With TPSS, we obtain for Co2Pt2CuAl (P4mm, no. 99) a density of states within about 0.2 eV of the Fermi level of 0.769 states/eV per atom, a spin polarisation near the Fermi level of -44.54 % and a largest spin moment on one atom of 1.942 μB.
With EAM (force field), we obtain for Pt3Ag2Cu (P-3m1, no. 164) a bulk modulus of 183 GPa.
Calculations on Rb2MgC2O6 (R-3m, no. 166) with PET-OMAD-S+D3(BJ) (machine-learned potential) yield a shear modulus (Hill average) of 26.80 GPa, a Young's modulus (Hill average) of 70.24 GPa, a Poisson's ratio (Hill average) of 0.310, a longitudinal speed of sound in a polycrystal of 5.078 km/s, a transverse speed of sound in a polycrystal of 2.663 km/s and an elastic Debye temperature of 381.1 K.
Calculations on Au2PdSn (I-4m2, no. 119) with TM yield a volume of 17.4 Å³ per atom.